PET-OMat-S+D3(BJ) (machine-learned potential) run on CdHgZn4S6 (P3m1) finished: compression modulus = 68 GPa